DFT (PBEsol) run on PbSnTe2 (Pmma), In substituting for Pb, 12.5% In finished: density of states N(E) averaged over approximately EF ± 0.4 eV = 0.196 states/eV per atom
PBEsol+D3(BJ) run on BiSbTe3, atomically thin sheet finished: VBM depth below vacuum = 5.11 eV
DFT (PBEsol) run on Bi2InSbS2Te4, lead incorporated on the bismuth sublattice (site 2 of 2) in a sheet, substituted fraction x = 1/4 (remark: doubtful: the moment doesn't fit the electron count, so bands are partly filled on this k-mesh) finished: M_tot per cell = 0.753 μ_B, highest spin magnetic moment among all atomic sites = 0.063 μ_B
DFT-LDA run on KZn2Ga2(100) slab (P4/nmm), 8.9 Å thin film finished: theoretical E_gap = 0.00 eV